DFT results

crystal  system  theory  remark  segregation energy from its most stable site in bulk Rh (negative if bound) (most stable site) [eV]
S-decorated Σ5 (210)[001] symmetric tilt GB in face-centred cubic Rh  solute coverage 1.24 atoms/nm²  RPBE  the same calculation in r2SCAN missed its lab check  -1.66